1. thermal ALD of RhAl on Al/Rh-terminated RhAl(110) from Rh(acac)(CO)2, then Al(N(CH3)2)3, then H2, doses: 10 Pa for 2 s then 100 Pa for 10 s then 100 Pa for 10 s, with 5 s purges, acac: acetylacetonate: a mean-field microkinetic model on optB88-vdW//rev-vdW-DF2 (worse than guessing on published processes) (remark: this model missed its lab check; the model has no sink for the precursor's carbon, so any that stays limits growth; saturation is unsure, as dense layers rebuild the surface; self-limited growth, off the film's composition, with solid Al2O3 favoured) net areal density of Al atoms added per cycle at 300 °C 0.58 atoms/nm², net areal density of Rh atoms added per cycle at 300 °C 0.24 atoms/nm²
2. CoAl-on-CoAl(110) thermal ALD (Al/Co-terminated starting surface, Co(CO)3(NO) pulse, then AlI3 pulse, then H2 pulse), doses: 10 Pa for 2 s then 100 Pa for 10 s then 100 Pa for 10 s, with 5 s purges: a mean-field microkinetic model on rev-vdW-DF2 (worse than guessing on published processes) (remark: this model missed its lab check; growth from the precursor alone may be false; the model has no sink for the precursor's carbon, so any that stays limits growth; saturation is unsure, as dense layers rebuild the surface; by-products leave only because the model's crowding weakens their binding; self-limited growth, off the film's composition, with solid Al2O3 favoured) net areal density of Al atoms added per cycle at 300 °C 0.65 atoms/nm², net areal density of Co atoms added per cycle at 300 °C 1.4 atoms/nm²
3. thermal ALD of Al3Ti on Al-terminated Al3Ti(110) from Ti(CH3)2Cp2, then Al(CH3)2Cl, then H2, doses: 10 Pa for 2 s then 100 Pa for 10 s then 100 Pa for 10 s, with 5 s purges: a mean-field microkinetic model on optB88-vdW//rev-vdW-DF2 (worse than guessing on published processes) (remark: this model missed its lab check; the model has no sink for the precursor's carbon, so any that stays limits growth; saturation is unsure, as dense layers rebuild the surface; no growth of Al3Ti, with solid TiC favoured; that may be false, as this functional puts deposition too far uphill; the co-reactant alone keeps depositing its own metal; not yet steady) net areal density of Al atoms added per cycle at 300 °C -0.16 atoms/nm², net areal density of Ti atoms added per cycle at 300 °C -0.053 atoms/nm²
4. thermal ALD of Al3Sc on Al/Sc-terminated Al3Sc(111) from Sc(Me-amd)Cp2, then Al(C2H5)3, doses: 10 Pa for 2 s then 100 Pa for 10 s, with 5 s purges, Me-amd: N,N'-dimethylacetamidinate: a mean-field microkinetic model on RPBE//rev-vdW-DF2 (worse than guessing on published processes) (remark: this model missed its lab check; the model has no sink for the precursor's carbon, so any that stays limits growth; no growth of Al3Sc; that may be false, as this functional puts deposition too far uphill; not yet steady) net areal density of Al atoms added per cycle at 300 °C 0.00 atoms/nm², net areal density of Sc atoms added per cycle at 300 °C 0.00 atoms/nm², net areal density of Al atoms added per cycle at 400 °C 0.0052 atoms/nm², net areal density of Sc atoms added per cycle at 400 °C 0.00 atoms/nm²
5. thermal ALD of Al3Ta on Al-terminated Al3Ta(110) using TaF5 and then AlH(CH3)2, doses: 10 Pa for 2 s then 100 Pa for 10 s, with 5 s purges: a mean-field microkinetic model on RPBE//rev-vdW-DF2 (worse than guessing on published processes) (remark: this model missed its lab check; self-limited growth, off the film's composition, with solid Ta2C favoured; not yet steady) net areal density of Al atoms added per cycle at 100 °C 0.15 atoms/nm², net areal density of Ta atoms added per cycle at 100 °C 0.22 atoms/nm²
6. thermal ALD of TiAl on Al-terminated γ-TiAl(110) from TiBr4, then Al(N(CH3)2)3, then H2, doses: 10 Pa for 2 s then 100 Pa for 10 s then 100 Pa for 10 s, with 5 s purges: a mean-field microkinetic model on r²SCAN+rVV10//rev-vdW-DF2 (worse than guessing on published processes) (remark: this model missed its lab check; saturation is unsure, as dense layers rebuild the surface; the slab's lower magnetic state isn't used; no growth of TiAl, with solid TiC favoured; that may be false, as this functional puts deposition too far uphill; not yet steady) net areal density of Al atoms added per cycle at 100 °C -0.0064 atoms/nm², net areal density of Ti atoms added per cycle at 100 °C 0.00 atoms/nm²
7. thermal ALD of CuAl2 on Al-terminated θ-CuAl2(001) from Cu(hfac)(vtms), then Al(CH3)2Cl, then H2, doses: 10 Pa for 2 s then 100 Pa for 10 s then 100 Pa for 10 s, with 5 s purges, hfac: hexafluoroacetylacetonate, vtms: vinyltrimethylsilane, SiC5H12: a mean-field microkinetic model on r²SCAN+rVV10//rev-vdW-DF2 (worse than guessing on published processes) (remark: this model missed its lab check; the model has no sink for the precursor's carbon, so any that stays limits growth; saturation is unsure, as dense layers rebuild the surface; the cycles deposit an excess of the co-reactant's metal, off the film's composition, with solid C favoured; the co-reactant alone keeps depositing its own metal) net areal density of Al atoms added per cycle at 400 °C 82 atoms/nm², net areal density of Cu atoms added per cycle at 400 °C 0.16 atoms/nm²
8. thermally driven ALD of RuAl on (100)-oriented, Al-terminated RuAl with RuCl4 pulsed first, Al(N(CH3)2)3 second and H2 third, doses: 10 Pa for 2 s then 100 Pa for 10 s then 100 Pa for 10 s, with 5 s purges: a mean-field microkinetic model on optB88-vdW//rev-vdW-DF2 (worse than guessing on published processes) (remark: this model missed its lab check; growth from the precursor alone may be false; no growth of RuAl, with solid C favoured; that may be false, as this functional puts deposition too far uphill) net areal density of Al atoms added per cycle at 100 °C 0.00 atoms/nm², net areal density of Ru atoms added per cycle at 100 °C 0.00 atoms/nm²
9. NiAl-on-NiAl(110) thermal ALD (Al/Ni-terminated starting surface, Ni(CO)4 pulse, then Al(CH3)3 pulse, then H2 pulse), doses: 10 Pa for 2 s then 100 Pa for 10 s then 100 Pa for 10 s, with 5 s purges: a mean-field microkinetic model on rev-vdW-DF2 (worse than guessing on published processes) (remark: this model missed its lab check; growth from the precursor alone may be false; the model has no sink for the precursor's carbon, so any that stays limits growth; unlimited, CVD-like growth from an endless supply of gas, off the film's composition; the precursor alone deposits more if its residues can form a compound) net areal density of Al atoms added per cycle at 300 °C 2.7 atoms/nm², net areal density of Ni atoms added per cycle at 300 °C 2700 atoms/nm², net areal density of Al atoms added per cycle at 400 °C 26 atoms/nm², net areal density of Ni atoms added per cycle at 400 °C 1000 atoms/nm²
10. thermal ALD of IrAl on Al/Ir-terminated IrAl(110) from Ir(C2H4)2Cp, then AlH(CH3)2, doses: 10 Pa for 2 s then 100 Pa for 10 s, with 5 s purges: a mean-field microkinetic model on r²SCAN+rVV10//rev-vdW-DF2 (worse than guessing on published processes) (remark: this model missed its lab check; the model has no sink for the precursor's carbon, so any that stays limits growth; no growth of IrAl, with solid C favoured; that may be false, as this functional puts deposition too far uphill) net areal density of Al atoms added per cycle at 200 °C 0.00 atoms/nm², net areal density of Ir atoms added per cycle at 200 °C 0.00 atoms/nm²